A (101) slab of Pb2 Se1 Te1 (space group P4/nmm) (film thickness 8.4 Å) was studied in HSE12, where its electron affinity (EA) equals 3.61 eV. Within BEEF-vdW, Cu1 Sc3 Si2 Zn3 (space group P31m) is found to have a DOS near EF (about ±0.4 eV) of 0.331 states/eV per atom. Within MACE-MPA-0 (machine-learned potential), GaAl2P2Sb (space group Cm) is found to have a volume per atom of 23.4 Å³ per atom. Within DFT (LDA), the (110) surface of MoFe2Al (space group Fm-3m) (8.2 Å film) (remark: not the ground state) is found to have a DOS near EF (about ±0.2 eV) of 0.925 states/eV per atom and a largest atomic spin magnetic moment of 0.000 μ_B.